Compound & Space group & Theory & Atomic volume [Å³ per atom] \\
\hline
orthorhombic Sc5Zr3Mg6 & #38 & PET-MAD-S 1.6 (machine-learned potential) & 23.5 \\